First-principles data

r2SCAN gives Ca₂PdGa₃ (#8) a mean atomic volume of 20.7 A^3/atom.